Computed values

rutile SnO2 [P42/mnm], nitrogen-on-oxygen substitution adjacent to a niobium-on-tin substitution by PBE0 -> E(+/0) - E_VBM 1.79 eV